crystal; space group; method; result; measured
LiAlTe2 (lithium aluminum ditelluride); P-4m2; r2SCAN+rVV10; "density 4.10 g/cm³; cohesive energy 3.40 eV/atom"; -
In(OH)3; Cc; r2SCAN meta-GGA; "density 4.51 g/cm³; cohesive energy 3.91 eV/atom"; In(OH)3 (cubic, Im-3): density 4.4 g/cm³ (298 K)
As1 La3 S3; R3c; r2SCAN+rVV10; "density 5.67 g/cm³; energy above competing phases -10 meV/atom; cohesive energy 5.92 eV/atom"; -
Cu1 Ge1 Mg1; P4/nmm; r2SCAN meta-GGA; "density 5.45 g/cm³; energy above competing phases 7 meV/atom; cohesive energy 3.35 eV/atom; states at Fermi level 0.28 per eV per atom"; -
AcTcGe; P4/nmm; r2SCAN+rVV10; "density 9.25 g/cm³; energy above competing phases 155 meV/atom; cohesive energy 5.30 eV/atom; states at Fermi level 0.60 per eV per atom"; -
HfS2 (hafnium(IV) sulfide); P63mc; r2SCAN+D4; "density 5.83 g/cm³; energy above competing phases -88 meV/atom"; HfS2 (P-3m1): density 6.03 g/cm³
CaZnSi3O8; P-1; r2SCAN meta-GGA; "density 3.13 g/cm³; energy above competing phases 4 meV/atom; cohesive energy 6.01 eV/atom"; -
LaN (lanthanum mononitride); Cmcm; r2SCAN meta-GGA; "density 6.44 g/cm³; energy above competing phases 149 meV/atom; cohesive energy 5.74 eV/atom"; LaN (Fm-3m): density 6.73 g/cm³, cohesive energy 1205 kJ/mol, or 6.244 eV per atom (heats of formation)
Cu2 Li2 Lu2 P3; P-3m1; r2SCAN meta-GGA; "density 6.81 g/cm³; energy above competing phases 30 meV/atom; cohesive energy 4.35 eV/atom; states at Fermi level 0.17 per eV per atom"; -
Cd1 Ge1 K2 O4; I-4; r2SCAN meta-GGA; "density 4.10 g/cm³; energy above competing phases 1 meV/atom; cohesive energy 4.01 eV/atom"; -
AcPd2P2; I4/mmm; r2SCAN meta-GGA; "density 8.94 g/cm³; energy above competing phases 6 meV/atom; cohesive energy 4.73 eV/atom; states at Fermi level 0.29 per eV per atom"; -
As1 Ti1 Zr1; I4/mmm; r2SCAN meta-GGA; "density 6.69 g/cm³; energy above competing phases -85 meV/atom; cohesive energy 5.51 eV/atom; states at Fermi level 0.47 per eV per atom"; -
Pt1 Sb1 Sn1; P213; GGA-PBEsol; "density 10.60 g/cm³; states at Fermi level 0.65 per eV per atom"; -
Ba1 F4 Hg1; C2/m; r2SCAN meta-GGA; "density 6.63 g/cm³; cohesive energy 3.86 eV/atom"; -
Ho2 Lu1 Ni2; C2/m; r2SCAN meta-GGA; "density 9.65 g/cm³; energy above competing phases 8 meV/atom; states at Fermi level 0.69 per eV per atom"; -
H12 Mg3 Na4 Zn1; P-1; r2SCAN meta-GGA; "density 1.91 g/cm³; cohesive energy 2.19 eV/atom"; -
Ac1 Pt1 Sb1; F-43m; r2SCAN meta-GGA; "density 10.38 g/cm³; energy above competing phases 152 meV/atom; cohesive energy 5.09 eV/atom; states at Fermi level 0.00 per eV per atom"; -
C1 O2 W2; P3m1; r2SCAN meta-GGA; "density 12.03 g/cm³; energy above competing phases 61 meV/atom; cohesive energy 7.12 eV/atom; states at Fermi level 0.05 per eV per atom"; -
LaThB2C2; P21/m; r2SCAN meta-GGA; "density 7.20 g/cm³; energy above competing phases 48 meV/atom; cohesive energy 6.73 eV/atom; states at Fermi level 0.39 per eV per atom"; -
ZrOSe; P4/nmm; r2SCAN meta-GGA; "density 6.86 g/cm³; cohesive energy 6.28 eV/atom"; -
Fe1 Ge3 La1; I4mm; r2SCAN meta-GGA; "density 7.13 g/cm³; energy above competing phases 30 meV/atom; cohesive energy 4.49 eV/atom; states at Fermi level 0.32 per eV per atom"; -
defect chalcopyrite HgIn2Te4; I-4; r2SCAN+rVV10; "density 6.35 g/cm³; energy above competing phases -16 meV/atom; cohesive energy 2.67 eV/atom"; density 6.3 g/cm³ (defect chalcopyrite, structure assignment marked uncertain)
NiS2 (nickel disulphide); Fd-3m; r2SCAN+rVV10; "density 4.01 g/cm³; energy above competing phases 122 meV/atom; cohesive energy 4.02 eV/atom; states at Fermi level 0.18 per eV per atom"; NiS2 (vaesite, Pa-3): density 4.45 g/cm³ (calculated from X-ray cell)
Pt1 Si51; P1; r2SCAN meta-GGA; "density 2.58 g/cm³; energy above competing phases 33 meV/atom; cohesive energy 4.68 eV/atom; states at Fermi level 0.02 per eV per atom"; -